DFT results

| compound | system | theory | remark | result |
|---|---|---|---|---|
| tetragonal (P42/nmc) Hf₀.₂₅Zr₀.₇₅O₂ doped with 3.12 at.% Si (cation basis) | stress-free, one quasi-random Zr24Hf7SiO64 cell | LDA | the same calculation in r2SCAN+rVV10 missed its lab check | tr(ε^S)/3 (static, relative) 35.9; smallest principal component of the clamped static dielectric tensor 23.0; intermediate principal component of the static permittivity tensor (clamped) 42.0; largest principal static relative permittivity ε^S 42.8 |
| monoclinic (P21/c) HfO2 with Sr on 6.25% of the cation sites and Ta on 12.5% of the cation sites | stress-free, one quasi-random Hf26Ta4Sr2O64 cell | LDA | - | tr(ε^S)/3 (static, relative) 18.6; smallest principal component of the clamped static dielectric tensor 14.9; intermediate principal component of the static permittivity tensor (clamped) 19.6; largest principal static relative permittivity ε^S 21.3 |
| La–Sc co-doped polar o-phase ZrO₂ (Pca2_1) with La on 6.25% and Sc on 6.25% of cation sites, compensated by vacancies on 3.12% of O sites | stress-free, one quasi-random Zr28La2Sc2O62 cell | r2SCAN | a more distorted form of the stress-free polar phase is lower | tr(ε^S)/3 (static, relative) 26.9; static relative permittivity εr along the long axis a at constant strain 22.8; static dielectric tensor component ε22 at constant strain 27.0; low-frequency dielectric constant along [001], the polar axis, at constant strain 31.0 |
| polar orthorhombic (Pca21) ZrO₂ with 12.5% Ce on the cation sites, the dopants filling adjacent cation planes in turn, normal to the a axis | stress-free, Zr28Ce4O64 cell | LDA | - | tr(ε^S)/3 (static, relative) 27.5; static relative permittivity εr along the long axis a at constant strain 23.1; static dielectric tensor component ε22 at constant strain 28.8; low-frequency dielectric constant along [001], the polar axis, at constant strain 30.7 |